Simulation summary

Formula & Space group & System & Functional & Remark & Net spin on the atom (in its Voronoi cell) [electrons] \\
\hline
diamond cubic Si & - & Zn(Si)-Zn(Si) pair, charge -1, spin 1/2, about C2h symmetry, nucleus: Si with 4 Si at 2.34 to 2.36 Å, 2.34 Å from the atom with the most spin, mean of 4 alike & PBEsol on HSE06 geometries & probably depends on the cell's size & 0.015 \\
4H-SiC & P63mc & Cu on Si's site, 4H polytype, charge -1, spin 1, on the hexagonal site of Si, about C3v symmetry, nucleus: Cu with 4 C at 2.00 to 2.03 Å, part of the defect and with the most spin & r2SCAN on HSE06 geometries & not fully relaxed & 0.582 \\
m-HfO2 & - & Al(Hf) defect, charge +1, spin 1, about C1 symmetry, nucleus: Hf with 7 O at 2.03 to 2.25 Å, 2.25 Å from the atom with the most spin & DD-PBE0 on HSE06 geometries & a lower, rearranged state exists & -0.020 \\